{"compound": "Ta3Te2", "space_group": "No. 129", "method": "r2SCAN+rVV10", "formation energy from the elements [eV atom⁻¹]": -0.21}
{"compound": "Ag2Na2KCl5", "space_group": "No. 139", "method": "r²SCAN", "formation energy from the elements [eV atom⁻¹]": -1.51}
{"compound": "LiSbSiO5", "space_group": "No. 9", "method": "r²SCAN", "formation energy from the elements [eV atom⁻¹]": -2.29}
{"compound": "Tl6Ca2N", "space_group": "No. 164", "method": "r2SCAN+rVV10", "formation energy from the elements [eV atom⁻¹]": -0.37}